Calculated properties

[LDA] 1T-NbS2 in P-3m1: density of states N(E) averaged over approximately E_F ± 0.4 eV = 0.483 states/eV per atom
[r²SCAN] monoclinic GaAl3Ni2Y2 in Cm: density of states N(E) averaged over approximately E_F ± 0.4 eV = 0.404 states/eV per atom, Hill shear modulus = 61.73 GPa, E_Hill = 152.9 GPa, energy of mixing ΔE_mix (reference states: YNiGa2 and YNiAl2, both in space group Cmcm) = -1.060 meV/atom, ν_VRH = 0.239, polycrystalline longitudinal sound velocity = 5.843 km/s
[HSE06] Ni10AlGaAs2 in I4/mmm: density of states N(E) averaged over approximately E_F ± 0.4 eV = 0.154 states/eV per atom
[HISS] tetragonal Sc5As4Se in I4/m: density of states N(E) averaged over approximately E_F ± 0.4 eV = 0.191 states/eV per atom
[HSE06] rhombohedral InNi8Ca3 in R3m, neutral V(Ni) center (site 1 of 4), periodic cell with 36 atoms: density of states N(E) averaged over approximately E_F ± 0.4 eV = 0.501 states/eV per atom
[HSE06] PdAg3 in P63/mmc: density of states N(E) averaged over approximately E_F ± 0.4 eV = 0.226 states/eV per atom
[HISS] Fe7Co in P-6m2 (remark: doubtful: the cells may be in different spin or electronic states, so their differences needn't come from the stated change): density of states N(E) averaged over approximately E_F ± 0.4 eV = 0.650 states/eV per atom
[WC] Ag2Zn7 in P-31m, Cd substituting for Ag, 1 in 6: density of states N(E) averaged over approximately E_F ± 0.4 eV = 0.322 states/eV per atom
[mBEEF] rhombohedral Bi2AuPd3Sb6 in R-3: density of states N(E) averaged over approximately E_F ± 0.4 eV = 0.396 states/eV per atom
[r²SCAN] tetragonal RhIrMnTa in I-4m2: density of states N(E) averaged over approximately E_F ± 0.4 eV = 0.650 states/eV per atom, largest on-site spin moment = 3.642 μ_B
[rev-vdW-DF2] trigonal Al3Pt2 in P-3m1: density of states N(E) averaged over approximately E_F ± 0.4 eV = 0.191 states/eV per atom
[HSE06] tetragonal Pu3Si2 in P4/mbm: density of states N(E) averaged over approximately E_F ± 0.4 eV = 0.703 states/eV per atom, spin polarisation in the vicinity of the Fermi level = 51.79 %, largest on-site spin moment = 5.380 μ_B
[AM05] cubic Pd3S4 in Fd-3m: density of states N(E) averaged over approximately E_F ± 0.4 eV = 0.454 states/eV per atom
[BLYP] RuN2 in Pnnm, Bi substituting for Ru, 1 in 8: density of states N(E) averaged over approximately E_F ± 0.4 eV = 0.431 states/eV per atom
[r²SCAN] PdCuZnAl in P4mm, Li substituting for Zn, 1 in 8: density of states N(E) averaged over approximately E_F ± 0.4 eV = 0.264 states/eV per atom
[r²SCAN] Ti2AlN in P63/mmc, P substituting for N, 1 in 8: density of states N(E) averaged over approximately E_F ± 0.4 eV = 0.434 states/eV per atom